Simulation summary

Task: estimate the DFT-r2SCAN result for an O atom (bonded to 1 Ga and 3 Zn; 3.74 Å from the defect) at interstitial H (charge +1; as a hydroxyl; nearest metals Ga at 2.3 Å, Zn at 2.4 Å, Zn at 2.5 Å, Ga at 2.7 Å and Ga at 2.8 Å) in a-Ga-Zn-O (cation ratio Ga:Zn = 1:1) (remark: not checked against measurements; a learned potential made the glass; without the cell's charged background, about 0.2 eV higher per unit of positive charge; with the core hole its sign may differ).
Answer: initial-state O 1s binding-energy shift (relative to its element's mean in the defect-free film) 0.30 eV and initial-state O 1s binding-energy shift (relative to the same atom without the defect) 0.11 eV

Task: estimate the r2SCAN+rVV10//rev-vdW-DF2 result for the step Ru(acac)3* → Ru(acac)2* + acac* on the (0001) face of ruthenium precovered by 3.1 C$_{2}$H$_{5}$ adsorbates per nm² (1.59 nm² cell, acac: acetylacetonate) (remark: the same calculation in rev-vdW-DF2 missed its lab check on clean surfaces' barriers; a lower path may have been missed; only an estimate, as no saddle converged).
Answer: activation barrier from the adsorbed reactant 1.56 eV

Task: estimate the DFT-r2SCAN result for an In atom (bonded to 6 O; 3.03 Å from the defect) at an O vacancy with one H 3.4 Å away (charge -1; as H on metal; the missing O was bonded to 3 In and 1 Zn; the metals nearest to the vacant site are Zn at 1.6 Å, In at 1.9 Å, In at 1.9 Å, In at 2.8 Å and In at 3.4 Å) in a-In-Zn-O (cation ratio In:Zn = 1:1) (remark: not checked against measurements; a learned potential made the glass; it may ionize in a larger cell; metals trap two of the electrons, and in HSE06 such forms are almost never as stable as charge +1; without the cell's charged background, about 0.2 eV higher per unit of positive charge; with the core hole its sign may differ).
Answer: initial-state In 1s binding-energy shift (relative to its element's mean in the defect-free film) 0.42 eV and initial-state In 1s binding-energy shift (relative to the same atom without the defect) 0.29 eV

Task: estimate the DFT-r2SCAN result for an O atom (bonded to 2 In and 1 Ga; to 3 In and 1 Ga without the defect; 3.52 Å from the defect) at interstitial H (charge -1; as a hydroxyl; nearest metals Ga at 2.3 Å, In at 2.4 Å, In at 2.5 Å, In at 2.7 Å and In at 2.8 Å) in a-In-Ga-O (cation ratio In:Ga = 2:1) (remark: not checked against measurements; a learned potential made the glass; it may ionize in a larger cell; metals trap two of the electrons, and in HSE06 such forms are almost never as stable as charge +1; without the cell's charged background, about 0.2 eV higher per unit of positive charge; with the core hole its sign may differ).
Answer: initial-state O 1s binding-energy shift (relative to its element's mean in the defect-free film) 0.35 eV and initial-state O 1s binding-energy shift (relative to the same atom without the defect) 0.05 eV

Q: What does HSE06 on r2SCAN geometries give for an O atom (bonded to 3 Ga; 2.50 Å from the defect) at interstitial H (charge -1; as H on metal; nearest metals Ga at 1.6 Å, Ga at 2.3 Å, Ga at 2.4 Å, Ga at 2.8 Å and Ga at 3.0 Å) in a-In-Ga-O (cation ratio In:Ga = 1:5) (remark: such values missed their lab check; a learned potential made the glass; usually not the lowest form at this charge)?
A: The quadrupole coupling C_Q of ¹⁷O is 5.76 MHz.

Task: estimate the DFT-r2SCAN result for a selenium-on-oxygen substitution in alpha-gallium oxide.
Answer: unpaired electrons (charge +6) 0.0, unpaired electrons (charge +5) 1, unpaired electrons (charge +4) 0.0, unpaired electrons (charge 0) 0.0 and local moment on the Se atom (charge +5, in its PAW sphere) 0.41 μB

Task: estimate the DFT-r2SCAN result for an O atom (bonded to 1 In, 1 Ga and 1 Zn; 3.28 Å from the defect) at an O vacancy holding one H (charge -1; as H on metal; the missing O was bonded to 1 In and 3 Zn; nearest metals Zn at 1.7 Å, Zn at 1.9 Å, Zn at 2.0 Å, In at 2.4 Å and Zn at 3.6 Å) in non-crystalline In–Ga–Zn oxide with [In]:[Ga]:[Zn] = 1:1:4 (remark: such values missed their lab check; a learned potential made the glass; it may ionize in a larger cell; metals trap two of the electrons, and in HSE06 such forms are almost never as stable as charge +1; includes a lasting rearrangement of the glass).
Answer: quadrupole coupling C_Q of ¹⁷O 3.96 MHz and field-gradient asymmetry η 0.27

Task: estimate the ωB97M-V/SMD//B3LYP-D4 result for aqueous GeH(SiH3)2-OH (before any attack on the bond shown by the dash).
Answer: Ge-O Wiberg bond order (bond to the leaving group) 0.73, intrinsic atomic orbital charge on the central Ge 0.50 e, intrinsic atomic orbital charge on the leaving O -0.89 e, HOMO energy -9.269 eV and LUMO energy (may be a diffuse state) 0.856 eV

Task: estimate the r2SCAN+rVV10 result for a single Ag adatom on monolayer WSe2 under 1.5% of biaxial tension.
Answer: distance to the nearest Se atom (at the easiest hop's saddle) 2.79 Å, height above the clean surface's outermost atom (at the easiest hop's saddle) 2.22 Å, Bader charge (at the easiest hop's saddle) 0.11 e and magnitude of its Hirshfeld spin moment (at the easiest hop's saddle) 0.59 μB

Task: estimate the PBEsol ΔSCF on r2SCAN+rVV10 geometries result for a C atom (bonded to 3 H and N; C-N 1.50 Å) of intact adsorbed Ta(NMe2)5 on clean β-Si$_{3}$N$_{4}$(0001) surface (at a coverage of 0.67/nm²) (remark: its lab check passed, but had no case like this; the surface is metastable, as it has a lower form; at best metastable, as a reacted form is lower).
Answer: core-level C 1s binding energy (from the vacuum level of the adsorbate-free surface, calibrated to one measured line) 290.38 eV

Task: estimate the r2SCAN molecular dynamics result for the In recoil in InGaAs$_{2}$ (CuAu-ordered ZB, knock-on atom with 4 As neighbours, 144-atom box at 0 K, near-[001] recoil (≈3° off), 50° off the nearest bond, undeflected path passing 2.0 Å from the As atom 1.7 Å ahead, single 18.8 eV recoil run).
Answer: kinetic energy of the struck atom (at 74.12 fs) 6.85 eV, kinetic energy of the struck atom (at 112.09 fs) 0.13 eV, kinetic energy of the struck atom (at 166.35 fs) 0.01 eV, kinetic energy of the struck atom (at 254.4 fs) 0.01 eV, kinetic energy of the struck atom (at 375.89 fs) 0.02 eV and kinetic energy of the struck atom (at 563.39 fs) 0.18 eV

Q: What does r2SCAN+rVV10//rev-vdW-DF2 give for AlH(CH$_{3}$)$_{2}$* dissociation to Al(CH$_{3}$)$_{2}$* + H* over I-precovered (6.8 nm⁻²), Al-terminated θ-CuAl$_{2}$(001) (A = 1.46 nm²) (remark: this method puts whole depositions too far uphill; the surface itself rearranges; an adsorbed state may be short-lived)?
A: The reaction energy (each species adsorbed separately) is -0.58 eV.

Q: What does DFT-PBEsol give for the band of the Ru-C stretch of CH bonded to two C and Ru (mixed with the antisymmetric Hf-O stretch of O bonded to three Hf and Ru; symmetric Hf-O stretch of O bonded to two Hf and Ru; one mode per cell) at the reacting site after the step O-H* + RuCp2 → O-Ru(C5H5)* + CpH on hydroxylated m-HfO$_{2}$($\bar{1}$11) (2.3 terminal OH and 2.3 μ-OH per nm²) (simulation cell of 1.3 nm²) (remark: such values missed their lab check in r2SCAN+rVV10; the product may have lower forms; less sure, as it couples to atoms that were held)?
A: The harmonic wavenumber is 441 cm-1.

Task: estimate the DFT-PBEsol result for an In$_{2}$Te$_{3}$ monolayer in the α-In$_{2}$Se$_{3}$ structural family (in a form with sixfold metals and the middle anion centred (AbCaB), on its own relaxed lattice) (remark: not checked against measurements; the gap closes away from the polar form, so it's sensitive to the k-mesh).
Answer: energy relative to the polar form 59.01 meV per 5-atom cell

Q: What does rev-vdW-DF2 give for a 180°-twisted heterobilayer of MgCl$_{2}$ atop PtS$_{2}$ sliding from the stacking sequence AbC AcB to AbC BaC (stacking sequence read from the bottom up, capital letters denote anions, lattice-matched by strain) (remark: not checked against measurements)?
A: The lattice constant is 3.574 Å, the change in the electrostatic potential step (vacuum above minus below) is -55.8 mV, the switchable 2D polarization (half the magnitude of the change in the vertical dipole per area) is 0.247 pC/m and the peak interlayer shear stress (out of AbC AcB stacking) is 286 MPa.

Q: What does RPBE//rev-vdW-DF2 give for the reaction ScCp2Cl* → Sc(cyclo[CCHCHCHCH])CpCl* + H* on Al/Sc-terminated Al3Sc(111) precovered with 3.4 CH3CH(CH2)CH3 per nm² (A = 2.03 nm²)?
A: The energy of the transition state relative to the gas-phase reactant is 3.93 eV.